{"formula": "AlAu3Pd4", "sg": "C2/m, #12", "xc": "r2SCAN", "theoretical density [g/cm^3]": 13.79, "formation energy ΔE_cp relative to the most competing phases [meV atom⁻¹]": 39, "cohesive energy [eV per atom]": 4.12, "N(E_F) [per eV per atom]": 0.36}
{"formula": "Zr3Sc2Ge4", "sg": "P41212, #92", "xc": "r2SCAN", "theoretical density [g/cm^3]": 6.13, "formation energy ΔE_cp relative to the most competing phases [meV atom⁻¹]": 21, "cohesive energy [eV per atom]": 5.42, "N(E_F) [per eV per atom]": 0.59}